Computed values

ZnAg3 in Pm-3m / WC / DOS within ~0.2 eV of E_F 0.268 states/eV per atom / avg. Fermi velocity v_F 11.70 10⁵ m/s